DFT results

the reaction Rh(chd)* → Rh(cyclo[CH2CHCHCHCHCH])* + H* on Rh(111) (chd: 1,3-cyclohexadiene) was studied in RPBE//rev-vdW-DF2, where its activation barrier from the adsorbed reactant equals 1.04 eV.